Calculated properties

With r²SCAN, we obtain for the Ca_Hf–F_i pair in monoclinic hafnium(IV) oxide (P21/c) (net spin 1 μB at charge -2 and 0 μB at charge -3, in a metastable form at charge -2) (remark: one charge is never the lowest (negative U); such barriers missed their lab check, and real ones can be far lower) a classical barrier to electron trapping by the defect in charge state -2, from configuration-coordinate curves of 0.45 eV.
With r²SCAN, we obtain for the Zn_Ga–H_i pair in beta-gallium sesquioxide (C2/m) (on the Ga site with 4 O neighbours at a mean 1.84 Å, net spin 1 μB at charge +1 and 0 μB at charge 0) (remark: such barriers missed their lab check, and real ones can be far lower) a classical barrier to electron trapping by the defect in charge state +1, from configuration-coordinate curves of 0.68 eV.
Calculations on the Si_C–O_i pair in 4H-carborundum (on the quasi-cubic site of C, net spin 1 μB at charge +1 and 0 μB at charge 0) with DD-r2SCAN (remark: one charge is never the lowest (negative U); from an extrapolated curve; such barriers missed their lab check, and real ones can be far lower) yield a classical hole capture barrier at charge 0 from the configuration coordinate diagram of 0.22 eV.